{"compound": "pristine W(110)", "system": "Mo(CO)6 adsorbed on a full inhibitor layer of 1,3-dimethylimidazol-2-ylidene (bound by IMe → C5H7N2* + ½ H2; 3.4 per nm²), 1.48 nm² cell", "method": "optB88-vdW//r2SCAN+rVV10", "remark": "not checked against measurements", "molecular E_ads, negative for exothermic adsorption [eV]": -0.69}
{"compound": "methylated amorphous SiO2 (a model of SiOCH), with 2.8 Si-CH3 and 1.4 OH per nm²", "system": "bis(dimethylamino)dimethylsilane adsorbed, 1.45 nm² cell", "method": "rev-vdW-DF2//r2SCAN+rVV10", "remark": "not checked against measurements; one patch of a glass that a learned potential made; the slab may have a lower form", "molecular E_ads, negative for exothermic adsorption [eV]": -0.86}
{"compound": "pristine Ru(0001)", "system": "tricarbonyl(trimethylenemethane)ruthenium adsorbed on a full inhibitor layer of (dimethylamino)trimethylsilane (bound by SiMe3(NMe2) → SiC5H14N* + ½ H2; 1.9 per nm²), 1.57 nm² cell", "method": "r2SCAN+rVV10", "remark": "not checked against measurements; it binds more strongly between the inhibitors", "molecular E_ads, negative for exothermic adsorption [eV]": -0.13}
{"compound": "bare Mo(110)", "system": "(cyclopentadienyl)trimethoxohafnium adsorbed, 1.12 nm² cell", "method": "rev-vdW-DF2//r2SCAN+rVV10", "remark": "this method missed its lab check on desorption", "molecular E_ads, negative for exothermic adsorption [eV]": -2.90}
{"compound": "amorphous HfO2 surface with an OH density of 6.7 nm⁻²", "system": "HfCl4 adsorbed on a full inhibitor layer of hexanethiol (bound by HexSH + OH* → C6H13S* + H2O; 4.2 per nm²), 1.19 nm² cell", "method": "rev-vdW-DF2//r2SCAN+rVV10", "remark": "not checked against measurements; includes a rearrangement of the surface; one patch of a glass that a learned potential made; the adsorbed precursor has a lower state, perhaps behind a barrier", "molecular E_ads, negative for exothermic adsorption [eV]": -0.39}
{"compound": "bare TiN(100)", "system": "MoF6 adsorbed on a full inhibitor layer of aniline (bound by aniline → C6H6N* + ½ H2; 4.5 per nm²), less one molecule per cell,, 1.78 nm² cell", "method": "rev-vdW-DF2//r2SCAN+rVV10", "remark": "not checked against measurements; it binds more strongly between the inhibitors; the adsorbed precursor is ionized, so this holds only at about one per cell", "molecular E_ads, negative for exothermic adsorption [eV]": -1.09}
{"compound": "amorphous Si3N4 with 4.3 NH2 and 4.3 NH per nm²", "system": "MoCl5 adsorbed on a full inhibitor layer of benzenethiol (bound by PhSH + NH2* → C6H5S* + NH3; 3.4 per nm²), less one molecule per cell,, 1.16 nm² cell", "method": "HSE06-D3(BJ)//r2SCAN+rVV10", "remark": "not checked against measurements; one patch of a glass that a learned potential made; the slab has a lower form", "molecular E_ads, negative for exothermic adsorption [eV]": -1.45}